DFT results

Compound & Space group & System & Theory & Remark & Result \\
\hline
bare GaAs(110) surface & - & C atom (bonded to O and 2 C; one of 2 alike) of intact adsorbed acetylacetone (enol), coverage 0.74 per nm² & r2SCAN ΔSCF on r2SCAN+rVV10 geometries & not checked against measurements & initial-state part of the C 1s shift (relative to C bonded to O and 2 C in gaseous Hacac, 1.25, 1.43 and 1.50 Å from its heavy neighbours) 1.74 eV \\
t-PbTiO3(001) (space group P4mm) between Ru-terminated RuAl(001) electrodes in short circuit & - & 17 cation planes thick, ending in PbO, CsCl-type RuAl strained to fit the film, abrupt single-domain model & TASK on r2SCAN+rVV10 geometries & not checked against measurements; the electrode is strained by up to 8.0% & normal component of the electric field within the film (negative if directed against the polarisation) 0.5 MV/cm \\
fluorinated (-111)-oriented slab of monoclinic ZrO2 with 18.0 × 10¹⁴ fluorine atoms per cm² & - & reaction Zr* + 4 F* + HBr(g) → Zr vacancy + ZrF3Br(g) + HF(g) at a top Zr atom (originally bonded to already come out onto the surface, 6.4 Å from its site, and has 6 F), in a rebuilt form of the surface, 1.33 nm² cell & ωB97M-V//r2SCAN+rVV10 & r2SCAN+rVV10 missed its lab check on which materials etch; the surface has many rebuilt forms, and lower ones may exist; the surface is metastable, as it has a lower form & overall reaction energy per removed atom 2.75 eV \\
Si(111), with one Cl on each top Si atom & - & etch step Cl2(g) → Cl (held as an anion, near the surface but with no covalent bond to it) + Cl (on its neighbour Si and a further Si), with the surface's Si-Si parted (the first reaction of Cl2 near the Si-Si back bond of (*Si)3SiCl), 1.15 nm² cell & r2SCAN+rVV10 & - & r‡(Cl-Cl), bond cleaved in the reaction 2.14 Å; lower bound for the TS imaginary mode (magnitude) 115 cm⁻¹ \\
gaseous Ru(CO)2(PH3) & - & name: dicarbonyl(phosphine)ruthenium & B2GP-PLYP-D3(BJ)//ωB97X-D3(BJ) & not checked against measurements & ionisation energy (vertical) 7.26 eV; IE_ad 7.15 eV; electron affinity at the fixed neutral geometry 1.11 eV; AEA 1.40 eV; VDE of the anion 1.88 eV \\
Cu(111) (clean surface) & - & reaction SiH2I2 → SiH2I* + I* at a full inhibitor layer of butanethiol (bound by BuSH → C4H9S* + ½ H2; 6.1 per nm²), 1.48 nm² cell & rev-vdW-DF2//r2SCAN+rVV10 & not checked against measurements; other bonds change too; the inhibitors move aside, over an unknown barrier & reaction energy from the separated reactants to the adsorbed products 1.89 eV \\
SiO2(0001) (α-quartz, 9.7 geminal SiOH/nm²) & - & etch step (*O)2SiF2 + NH3(g) → (*O)SiF2(NH2) + *OH (NH3 breaking the Si-O back bond), 1.44 nm² cell & rev-vdW-DF2//r2SCAN+rVV10 & r2SCAN+rVV10 missed its lab check on barriers; a higher saddle may lie on the way & activation energy from the adsorbed state 1.61 eV; transition-state energy relative to the separated reactants 0.82 eV; E_a,rev 0.27 eV \\
AlCpI adsorbed on Al-terminated θ-CuAl2(001) & - & - & RPBE//rev-vdW-DF2 & the same calculation in rev-vdW-DF2 missed its lab check & ΔE_form (ref. Al(s), CH4(g), HI(g), H2(g)) 5.01 eV \\
Ru(0001) (clean surface) & - & inhibitor layer of CF3C2H4SH (bound by CF3C2H4SH → C3H4SF3* + ½ H2), 1.57 nm² cell & rev-vdW-DF2//r2SCAN+rVV10 & r2SCAN+rVV10 missed its lab check on layers' densities and losses & stepwise reaction energy per added molecule for a coverage increase from 3.8 to 4.4 molecules/nm² -2.12 eV; stepwise reaction energy per added molecule for a coverage increase from 4.4 to 5.1 molecules/nm² -1.22 eV; stepwise reaction energy per added molecule for a coverage increase from 5.1 to 5.7 molecules/nm² -1.03 eV; stepwise reaction energy per added molecule for a coverage increase from 5.7 to 6.3 molecules/nm² 1.43 eV \\
gas-phase dissociation Htfac → CH3C(O)CHC(CF2)OH + F & - & parent molecule: trifluoroacetylacetone (enol) & r2SCAN-D4//ωB97X-D3(BJ) & not checked against measurements & bond strength (BDE, 0 K) 4.71 eV \\
clean 2×1 surface of pseudomorphic Si0.75Ge0.25(001) with the Si in-plane lattice parameter (in-plane strain −1.0%) & - & reaction PH3(g) → PH2* + H* (dissociative adsorption) at the two atoms of one dimer (bare Si and bare Si), 2.36 nm² cell & transition-state theory on rev-vdW-DF2//r2SCAN+rVV10 & r2SCAN+rVV10 missed its lab check on barriers; one random arrangement of the alloy & log10 k (s⁻¹) for barrier crossing from the adsorbed state, 800 °C 8.9; log10 k (s⁻¹) for barrier crossing from the adsorbed state, 1000 °C 9.5 \\
Rh adatom on fcc Rh(311) & - & in a larger cell of 165 sites, ideal cut & RPBE & the same calculation in r2SCAN missed its lab check & migration energy along [0-11] 0.63 eV; activation energy for migration across [0-11] 1.33 eV \\
free pair of neutral antimony and rhenium atoms & - & lowest electronic state found, relative to the separate atoms & scalar-relativistic LDA & not checked against measurements; lacks spin-orbit coupling, which matters here & interatomic potential energy U(r) at r = 1.1 Å 187.5 eV; interatomic potential energy U(r) at r = 1.2 Å 121.1 eV; interatomic potential energy U(r) at r = 1.3 Å 78.57 eV; interatomic potential energy U(r) at r = 1.4 Å 51.25 eV; interatomic potential energy U(r) at r = 1.5 Å 32.97 eV; interatomic potential energy U(r) at r = 1.6 Å 20.26 eV \\
β-Ga2O3 & C2/m & hydrogen interstitial adjacent to an oxygen vacancy, on the O site with 4 Ga neighbours at a mean 2.01 Å, net spin 0 μB at charge +3 and 1 μB at charge +2, in a metastable form at charge +2 & HISS + one-dimensional multiphonon theory with HSE06 coupling & one charge is never the lowest (negative U); the pair isn't bound at some charges; from an extrapolated curve; near or past the s-wave limit, so it only shows fast capture; such values missed their lab check badly, and real capture can be far faster & direct MPE electron capture cross section at room temperature (initial charge +3) 2.8e-11 cm² \\
beta-Si3N4 & - & tantalum substitutional on silicon, charge 0, spin 1/2, about Cs symmetry, nucleus: N with 3 Si at 1.74 to 1.76 Å, 3.16 Å from the atom with the most spin & HSE & - & ¹⁴N HFC principal value A_ii (lowest in magnitude) 8.83 MHz; ¹⁴N principal hyperfine coupling constant (middle by magnitude) 8.90 MHz; largest-magnitude principal component of the nitrogen-14 hyperfine interaction 11.4 MHz; core contribution to A_iso(¹⁴N) -0.44 MHz \\
monolayer MoS2, after adsorbing 2.9 O per nm² & - & reaction O(g) → O(surface), 1.40 nm² cell & rev-vdW-DF2//r2SCAN+rVV10 & not checked against measurements; this coverage is unstable against its neighbours, or a lower structure was missed & mean energy of reaction for building up this coverage from zero -3.60 eV \\
Cu3Au & Pm-3m & anti-phase boundary on the (001) plane, with a shift of 1/2[110] & r²SCAN & this method missed its lab check & planar fault energy 26.7 mJ/m² \\
AlN(0001) with 0.75 ML NH2 + 0.25 ML NH3 on the surface Al atoms & - & (dimethylamino)trimethylsilane adsorbed, 1.00 nm² cell & r2SCAN+rVV10 & the polar slab has an unscreened field & smallest adsorbate–substrate H–H separation 2.11 Å; adsorbate net charge from Bader analysis 0.00 e \\
NiAl & Pm-3m & Zr on Ni's site & r2SCAN + defect scattering theory & not checked against measurements & dilute-limit defect resistivity per at.% 19.5 μΩ cm per at.% \\
amorphous Al2O3 with 7.2 OH/nm² & - & inhibitor layer of dichlorodimethylsilane (bound by SiMe2Cl2 + H* → SiC2H6Cl* + HCl), 1.11 nm² cell & HSE06-D3(BJ)//r2SCAN+rVV10 & r2SCAN+rVV10 missed its lab check on layers' densities and losses; one patch of a glass that a learned potential made; the slab has a lower form & stepwise reaction energy per added molecule for a coverage increase from 0 to 0.9 molecules/nm² -0.80 eV; stepwise reaction energy per added molecule for a coverage increase from 0.9 to 1.8 molecules/nm² -0.85 eV; stepwise reaction energy per added molecule for a coverage increase from 1.8 to 2.7 molecules/nm² -0.54 eV; stepwise reaction energy per added molecule for a coverage increase from 2.7 to 3.6 molecules/nm² 0.01 eV; stepwise reaction energy per added molecule for a coverage increase from 3.6 to 4.5 molecules/nm² 2.39 eV \\
vapor-phase reaction of Cu(acac)2 with AlH3 to form CuH(acac) and AlH2(acac) & - & acac: acetylacetonate & r2SCAN-D4//ωB97X-D3(BJ) & not checked against measurements; a far lower saddle may exist & transition-state enthalpy at 298 K (relative to the separated reactants, doublet path, step 2 of 2) -123.0 kJ/mol \\
Sc segregant at the Ti-terminated Al(111)/TiN(111) coincidence interface & - & one solute atom per 0.90 nm², matched at 13:12 surface cells, rotated by 16.1°, TiN strained by -1.7% and -1.7% & GGA-PBEsol & not checked against measurements; an idealized interface, with no sites tried inside the TiN & E_seg at the most favorable segregation site, relative to a substitutional site in bulk Al (negative if bound) -0.29 eV \\
HfO2 & P21/c & baddeleyite structure, axes a < b < c, β = 100° & r²SCAN & - & Bader charge of O (on the site beside 3 Hf) -1.30 e; Bader charge of Hf (on the site beside 7 O) 2.66 e; Bader charge of O (on the site beside 4 Hf and 2 O) -1.36 e \\
the gas-phase dissociative ionization e⁻ + SnMe3(OiPr) → SnMe3 + OiPr⁺ (rearranged) + 2 e⁻ & - & - & ωB97M-V//ωB97X-D3(BJ) & not checked against measurements & 0 K thermochemical limit for the reaction 9.13 eV \\